Calculated properties

compound & symmetry & case & functional & remark & formation energy [eV per atom] & experimental value \\
\hline
Cl1 Er1 O4 Sb2 & P4/mmm & - & MACE-MPA-0 (machine-learned potential) & - & -2.2 & - \\
Au2 Mg1 Sc3 & P4/mmm & - & TPSS & doubtful: it includes the strain energy of another functional's geometry & -0.5 & - \\
CaMoO4 & P4/nbm & - & PBEsol & - & -2.6 & CaMoO4 (I41/a): formation enthalpy -1541.4 kJ/mol (single crystal, 298 K) \\
Na3 Te4 V1 & R3m & - & BEEF-vdW & - & -0.6 & - \\
Ag2 K2 S4 Ti1 & C2 & - & r²SCAN & - & -1.0 & - \\
Ag1 In3 Sb3 & I4mm & - & mBEEF & doubtful: it includes the strain energy of another functional's geometry & 0.1 & - \\
Ag2 Al6 Co1 Ni1 & Amm2 & - & PET-OMat-S (machine-learned potential) & - & -0.2 & - \\
Al1 Sc3 Te6 & R$\bar{3}$ & - & MACE-MPA-0 (machine-learned potential) & - & -1.0 & - \\
Ge1 Lu2 Te1 & I$\bar{4}$2d & - & r²SCAN & - & -0.7 & - \\
AgCo2AlTe4 & I-42m & - & MS-PBEl & not the ground state; doubtful: it includes the strain energy of another functional's geometry & 0.0 & - \\
Al1 Ca1 Pt2 & P4/mmm & - & rSCAN & doubtful: it includes the strain energy of another functional's geometry & -0.9 & - \\
B1 Fe1 Pt2 & Pnma & - & PET-OMat-S (machine-learned potential) & - & -0.2 & - \\
Ba1 Ir1 O6 Pt1 & P312 & - & HSE06 & doubtful: it includes the strain energy of another functional's geometry & -1.1 & - \\
As1 Fe1 Nb1 & P$\bar{6}$2m & - & MS1 & not the ground state; doubtful: it relaxed to a cell whose proportions differ from the given one's by over 8% & -0.5 & - \\
CuSbF$_{6}$ (copper(I) hexafluoroantimonate) & Fm$\bar{3}$m & - & SCAN+rVV10 & - & -2.2 & - \\
Bi1 Ga1 Se2 Te1 & P3m1 & - & rev-vdW-DF2 & - & -0.3 & - \\
Cd1 Ge2 Hg3 P8 Si2 & C2 & - & PBEsol & - & 0.0 & - \\
L21 ZrRh$_{2}$Sn & - & - & PBEsol & - & -0.8 & - \\
Al1 Ni1 Ta1 W1 & F$\bar{4}$3m & - & rMS-RPBEl & - & 0.0 & - \\
Pb1 S2 Se2 W1 & P$\bar{3}$m1 & - & rev-vdW-DF2 & - & -0.1 & - \\
Cr1 Ti3 Zr2 & R$\bar{3}$m & - & PBEsol & - & 0.1 & - \\
Ge4 Si3 & R3m & - & MS-B86bl & doubtful: it includes the strain energy of another functional's geometry & 0.0 & - \\
MgHg2STe2 & P3m1 & - & HSE06 & doubtful: it includes the strain energy of another functional's geometry & -0.6 & - \\
Al1 K1 O6 Pb1 Sn1 & R3 & - & PBEsol & - & -1.7 & - \\
Cs4AuH3 & Fmmm & Fmm2 order & PBEsol+D3 & doubtful: it includes the strain energy of another functional's geometry & -0.2 & - \\
Cu3 In1 Sb2 & Cmcm & - & MS-B86bl & doubtful: it includes the strain energy of another functional's geometry & 0.0 & - \\
CuAl3P2Te2 & P-4m2 & - & vdW-DF-cx & - & -0.4 & - \\
Ni1 O6 Sr1 Te1 & P312 & - & r²SCAN & - & -1.7 & - \\
Au1 C2 Ge1 Mo4 & P$\bar{6}$m2 & - & r²SCAN & - & 0.0 & - \\
La1 Na1 O6 Zr2 & R3 & - & r²SCAN & - & -3.5 & - \\
Al2 Se1 Si1 & R$\bar{3}$m & - & r²SCAN & - & -0.1 & - \\
Al3 Fe2 Rh1 Zr3 & P$\bar{6}$2m & - & PBEsol & - & -0.6 & - \\